Calculated properties

hydroxylated (0001) surface of wurtzite ZnO with 5.6 bridging OH groups per nm², Sn atom (in Br3Sn; bonded to 3 Br, and to 2 O of the surface) of the adsorbed product of the step O-H* + SnBr4 → O-SnBr3* + HBr, areal coverage of 0.92 per square nanometer by r2SCAN+rVV10 (remark: the slab has an unscreened polarization field; the product may have lower forms) → smallest bonded Sn–Br distance 2.46 Å, Sn-Br bond length (max) 2.80 Å, shortest Sn–O bond length to the surface 1.90 Å, longest Sn–O(surf) bond length 2.00 Å, vertical distance above the highest heavy atom of the adsorbate-free surface 1.5 Å